| Compound | Symmetry | Functional | Modulus of rigidity [GPa] | Young's modulus (Y) [GPa] |
|---|---|---|---|---|
| AgCdInPo₃ | Cm | r2SCAN+rVV10 | 10 | 27 |
| PdBi | P6₃/mmc | r2SCAN | 26 | 72 |